crystal & symmetry & case & functional & remark & three-axis average of the transverse orbital MR at a field-mean free path product of 100 T nm [%] & three-axis average of the transverse orbital MR at a field-mean free path product of 1000 T nm [%] & longitudinal orbital MR ratio [ρ(B) − ρ(0)]/ρ(0) at Bℓ = 100 T nm, three-axis mean [%] & longitudinal orbital MR ratio [ρ(B) − ρ(0)]/ρ(0) at Bℓ = 1000 T nm, three-axis mean [%] \\
\hline
BaPd$_{2}$Sb$_{2}$ & I4/mmm, no. 139 & r2SCAN-optimized geometry & LAK + Boltzmann transport with a constant mean free path & not checked against measurements; without dispersion, so weakly bound layers or chains may lie too far apart & 0.73 & 24 & 0.19 & 7.5 \\
Ag$_{5}$Pb$_{2}$O$_{6}$ & P-31m, no. 162 & r2SCAN-optimized geometry & r2SCAN + Boltzmann transport with a constant mean free path & not checked against measurements & 0.14 & 10 & 0.008 & 0.39 \\
BaPt2 & Fd-3m & r2SCAN structure & LAK + Boltzmann transport with a constant mean free path & not checked against measurements & 1.9 & 94 & 0.79 & 24 \\
A15 Ta$_{3}$Sn & - & r2SCAN-optimized geometry & LAK + Boltzmann transport with a constant mean free path & not checked against measurements & 1.5 & 43 & 0.53 & 9.4 \\